Computed values

With HSE, we obtain for RuB (space group P-6m2) (-1% biaxial strain in the (10-10) plane) a lowest ω_opt(Γ) (< 0 if imaginary) of 558.6 cm⁻¹.

Calculations on Zn8Mg (space group #139) with MACE-MPA-0 (machine-learned potential) yield a lowest ω_opt(Γ) (< 0 if imaginary) of 53.73 cm⁻¹.